{"formula": "NbOI2", "sg": "#5", "case": "2D slab, 2L", "xc": "r²SCAN+rVV10", "cleavage energy [J/m²]": 0.26}
{"formula": "SrCuSb", "sg": "P63/mmc", "case": "Sn substituting for Sb, 1 in 8", "xc": "PBE", "remark": "doubtful", "substitution energy [eV]": 0.79}